Formula; Space group; Case; Functional; Result
tetragonal CeCoGe3 (100) surface; No. 107; 6.4 Å thick; PBEsol+SOC; "mean density of states in a window of roughly ±0.2 eV centred on EF 1.825 states/eV per atom; maximum spin magnetic moment on a single atom 0.520 Bohr magnetons; largest magnitude of the atomic orbital moment μL 0.639 Bohr magnetons"
Ru2Si; Pnma; (010) surface, 8.0 Å film; r²SCAN+D3(BJ); mean density of states in a window of roughly ±0.2 eV centred on EF 0.679 states/eV per atom
cubic WRu2Zn; No. 225; -; vdW-DF3-opt1; "mean density of states in a window of roughly ±0.2 eV centred on EF 0.166 states/eV per atom; average vF 4.819 10⁵ m/s"
trigonal MgYAl4 (10-10) surface; No. 164; 14.3 Å thick; HSE06; mean density of states in a window of roughly ±0.2 eV centred on EF 0.424 states/eV per atom
tetragonal Hf5Pd3 (110) surface; No. 123; 9.1 Å thick; r²SCAN+SOC; mean density of states in a window of roughly ±0.2 eV centred on EF 0.750 states/eV per atom
tetragonal MoCo2Ni; No. 119; -; SCAN+rVV10; "mean density of states in a window of roughly ±0.2 eV centred on EF 0.675 states/eV per atom; average vF 2.937 10⁵ m/s; spin polarisation near the Fermi level 19.71 %; maximum spin magnetic moment on a single atom 1.556 Bohr magnetons"
cubic TiCoNiZn (110) surface; No. 216; 10.2 Å thick; OFR2; mean density of states in a window of roughly ±0.2 eV centred on EF 0.695 states/eV per atom
orthorhombic Mg3ZrAu2 (110) surface; No. 26; 12.1 Å thick; r2SCAN; mean density of states in a window of roughly ±0.2 eV centred on EF 0.513 states/eV per atom
tetragonal CoPt2; No. 139; -; HSE03; "mean density of states in a window of roughly ±0.2 eV centred on EF 0.349 states/eV per atom; spin polarisation near the Fermi level -11.26 %; maximum spin magnetic moment on a single atom 2.396 Bohr magnetons"
monoclinic Ni7Zn3; No. 12; -; r2SCAN; "mean density of states in a window of roughly ±0.2 eV centred on EF 0.673 states/eV per atom; spin polarisation near the Fermi level -48.21 %; maximum spin magnetic moment on a single atom 0.531 Bohr magnetons"
BaPdZnSb2; P4/nmm; -; OFR2; mean density of states in a window of roughly ±0.2 eV centred on EF 0.303 states/eV per atom
α-cobalt (0001) surface; No. 194; 17.9 Å thick; LDA; "mean density of states in a window of roughly ±0.2 eV centred on EF 0.895 states/eV per atom; spin polarisation near the Fermi level -54.45 %; maximum spin magnetic moment on a single atom 1.686 Bohr magnetons; MAE (positive for easy axis) 0.025 meV atom⁻¹; magnetocrystalline anisotropy energy per unit film area (positive for an easy axis) 0.697 mJ/m²; orbital contribution to the magnetic moment of the most magnetic element 0.066 Bohr magnetons"
trigonal Rh2Pt7 (10-10) surface; No. 162; 8.2 Å thick; HSE06; mean density of states in a window of roughly ±0.2 eV centred on EF 1.094 states/eV per atom
SrNi4Sn2; I4/mcm; (101) surface, 10.9 Å film; r2SCAN; mean density of states in a window of roughly ±0.2 eV centred on EF 0.719 states/eV per atom
monoclinic FeAuSb4 (110) surface; No. 10; 9.4 Å thick; r2SCAN; mean density of states in a window of roughly ±0.2 eV centred on EF 0.365 states/eV per atom
tetragonal Sr2PdIn2Sn4 (101) surface; No. 139; 11.4 Å thick; vdW-DF-C09; mean density of states in a window of roughly ±0.2 eV centred on EF 0.502 states/eV per atom